| formula | space group | system | measured | method | remark | compression modulus [GPa] |
|---|---|---|---|---|---|---|
| rhombohedral I6KLaTl2 | R3 | - | - | SevenNet-0 (machine-learned potential) | - | 9 |
| cubic MgNi3S4 | P-43m | - | - | GGA-PBEsol | - | 54 |
| trigonal I2SSr2 | P-3m1 | - | - | DFT-LDA | - | 22 |
| ZnHfS3 | R-3c | - | - | DFT-LDA | - | 108 |
| orthorhombic Mo3NbW | Cmcm | - | - | PET-OMat-S (machine-learned potential) | - | 246 |
| orthorhombic Al2AsGa2PSb2 | Amm2 | - | - | GGA-PBEsol | - | 63 |
| LaPtCu4 | F-43m | - | - | PET-OMat-S (machine-learned potential) | - | 112 |
| tetragonal O8PbZr3 | I-42m | - | - | GGA-PBEsol | - | 180 |
| monoclinic Ge3Ni2Ru2SiSr2 | C2 | - | - | GGA-PBEsol | - | 91 |
| orthorhombic NScZr2 | Cmmm | - | - | PET-MAD-S 1.6 (machine-learned potential) | - | 100 |
| tetragonal ordered Hf2.5Ti0.5Sn | I4/mmm | - | - | PET-OMat-S (machine-learned potential) | - | 105 |
| tetragonal ordered In0.8Ga0.2P | I-4 | - | - | DFT-LDA | - | 75 |
| orthorhombic Al3GaV4Zr4 | Amm2 | - | - | GGA-PBEsol | - | 134 |
| tetragonal BiCo2SbZr2 | P-4m2 | (1+1) SL | - | PET-OMat-S (machine-learned potential) | - | 116 |
| tetragonal CuHfMoZr | P4mm | - | - | SevenNet-0 (machine-learned potential) | doubtful: it relaxed to a cell whose proportions differ from the given one's by over 8% | 105 |
| tetragonal MoZn6Zr | P4/mmm | - | - | MACE-MPA-0 (machine-learned potential) | - | 105 |
| NaIrTe2 | P-3m1 | - | - | SG4 | - | 50 |
| Mg2ZnCd3Se4Te2 | Cm | - | - | GGA-PBEsol | - | 47 |
| tetragonal Ag2CuPS4 | I-4 | - | - | PET-OMAD-S (machine-learned potential) | - | 73 |
| cubic CuGaHfPd | F-43m | - | - | GGA-PBEsol | - | 161 |
| trigonal ordered In0.5Ga0.5S | P3m1 | - | - | DFT-LDA | - | 35 |
| tetragonal GaIrMg | I4mm | - | - | HSE | - | 122 |
| MgZnSi2As4 | I-4 | - | - | GGA-PBEsol | - | 68 |
| cubic Al2LiPt | Fm-3m | - | - | GGA-PBEsol | - | 134 |
| IrCu2Al | I4/mmm | - | - | GGA-PBEsol | - | 197 |
| trigonal HfS3Se5Zr3 | P3m1 | - | - | HSE06+D3(BJ) | - | 44 |
| Sr2PtO4 | Cmmm | - | - | SevenNet-l3i5 (machine-learned potential) | - | 84 |
| tetragonal PdPt6Ti | P4/mmm | - | - | MACE-MPA-0 (machine-learned potential) | - | 238 |
| hexagonal CoRhTa | P63/mmc | - | - | r²SCAN | - | 269 |
| CdTe | Cmc21 | - | CdTe (zincblende, F-43m): bulk modulus 42 GPa | r²SCAN | - | 40 |
| Ru4ZrGe3 | Im-3m | - | - | HSEsol | - | 258 |
| TaW7 | P4/mmm | - | - | GFN1-xTB (tight binding) | - | 322 |